First-principles data

Nb6CrGa2 (space group P-62m) | r²SCAN | permittivity at 633 nm (ε1) 0.60 | permittivity at 633 nm (ε2) 25